rev-vdW-DF2 predicts that ZnSnO₂ (P4/nmm) has a density of 5.936 g/cm^3, an average nearest-neighbor distance of 2.079 angstrom, a lattice parameter a of 3.887 angstrom, a c-axis lattice parameter of 8.003 angstrom and an average distance from the Zn site to its 4 nearest neighbors of 2.020 angstrom.